Computed values

Formula & Symmetry & Case & Functional & Remark & E$_{vac}$ − E$_{VBM}$ [eV] & observed \\
\hline
In$_3$Ga$_3$S$_2$Te$_4$ & No. 8 & atomically thin sheet, 2-layer slab & DFT-LDA & - & 5.33 & - \\
CoPS & No. 14 & (100) face, slab thickness = 10.7 Å & vdW-DF3-opt1 & - & 5.35 & - \\
BiGaO3 & Pnma & (100) surface, 8.4 Å film & DFT (PBEsol) & - & 5.70 & - \\
SrMg2O3 & Immm & (100) surface, 8.3 Å film & HISS+SOC & - & 5.55 & - \\
InGaZnO$_4$ & No. 160 & (11$\bar{2}$0) face, slab thickness = 5.0 Å & HSE06+D3(BJ) & doubtful: the cells may differ in a second way, such as a distortion that only some of them made, so their differences needn't come from the stated change & 6.79 & - \\
GaAlP2 & C2/m & (100) surface, 19.3 Å film & DFT (PBEsol) & - & 4.74 & - \\
K2HSBr & P21/m & (010) surface, 9.6 Å film & DFT (PBEsol) & - & 4.87 & - \\
CsH$_2$N & - & slab cut parallel to the (110) plane, about 10 Å thick, orientation given in the ordered crystal's axes, with lithium in place of the outermost hydrogen & HSE12 & - & 1.82 & - \\
alpha-SnO & No. 129 & atomically thin sheet, 1 monolayer & r²SCAN+D3(BJ) & - & 5.79 & SnO (P4/nmm): ionisation energy 4.65 eV (film, p-type, measured in air, photoelectron spectroscopy in air) \\
MgZn$_3$SSe$_3$ & No. 8 & (010) face, slab thickness = 6.0 Å & DFT (PBEsol) & - & 5.97 & - \\
Ga4GeSb2Te & I-42m & (100) surface, 15.1 Å film & DFT (PBEsol) & - & 4.31 & - \\
P2S3 & Pmn21 & sheet, 1 layer & DFT (r2SCAN) & - & 6.36 & - \\
ZnSiO$_3$ & No. 62 & (100) face, slab thickness = 9.8 Å & PBEsol+D3(BJ) & - & 6.34 & - \\
Li2SrAsH & Cmcm & (100) surface, 4.2 Å film & hybrid DFT (HSE06) & - & 3.90 & - \\
KTlO & No. 12 & (010) face, slab thickness = 5.4 Å & PBEsol+D3(BJ) & - & 3.02 & - \\
MgCN$_2$ & - & slab cut parallel to the (11$\bar{2}$0) plane, approx. thickness 8 Å, Ba instead of the outermost Mg & DFT (PBEsol) & - & 2.68 & - \\
CrGeO4 & I41md & (110) surface, 4.4 Å film & DFT (r2SCAN) & - & 7.11 & - \\
SnGeS$_3$ & No. 14 & atomically thin sheet, 1 monolayer & rev-vdW-DF2 & - & 5.82 & - \\
ordered Sc$_{0.5}$Al$_{0.5}$N & No. 129 & (001) face, slab thickness = 8.4 Å & r²SCAN+rVV10 & - & 3.21 & - \\
InGaSTe & No. 164 & atomically thin sheet, 1 monolayer & r²SCAN+rVV10 & doubtful & 5.22 & - \\
KClF2 & R-3m & (11-20) surface, 10.8 Å film & DFT-LDA & - & 6.37 & - \\
In$_5$S$_7$ & No. 12 & (110) face, slab thickness = 7.2 Å & PBEsol+D3(BJ) & - & 5.09 & - \\
YInSe$_3$ & No. 11 & (100) face, slab thickness = 7.0 Å & HSE12 & - & 6.41 & - \\
ordered GaTe$_{0.25}$S$_{0.75}$ & No. 8 & atomically thin sheet, 2-layer slab & SCAN & doubtful & 4.93 & - \\